Computed values

We ran DFT (PBEsol) on Si4C3Ge (Pm) (+2% biaxial strain in the (001) plane) and found that its computed Eg is 0.00 eV. We ran DFT-LDA on TiSi3O8 (R3m) and found that its computed Eg is 4.37 eV. When Ag2ClBr (Imma) (+1.2% biaxial strain in the (001) plane) is calculated with DFT (PBEsol), the computed Eg is 0.74 eV. When SnSF2 (P4/mmm) is calculated with AM05, the computed Eg is 0.00 eV. When Al₃GaIn₂N₆ (Cm) is calculated with PBE+D4, the computed Eg is 1.53 eV. We ran hybrid DFT (HSE06) on Li2NiO2 (Immm) and found that its computed Eg is 3.82 eV. When BAlAsSb (R3m) is calculated with GW (G₀W₀@PBE), the computed Eg is 1.22 eV. We ran GW (G₀W₀@PBE) on RbH (Fm-3m) (on the lattice of KH) and found that its computed Eg is 5.00 eV. We ran DFT (PBEsol) on NiPtCo (Imm2) (-2% biaxial strain in the (001) plane) and found that its computed Eg is 0.00 eV. When InGaS2 (P-3m1) is calculated with HSE06@PBE, the computed Eg is 1.69 eV. When VTiO₄ (Pmn2₁) is calculated with HSE03, the computed Eg is 2.14 eV. When AlInAs₂ (P3m1) (+1.2% uniaxial strain along [0001]) is calculated with HSE06@PBE, the computed Eg is 1.06 eV.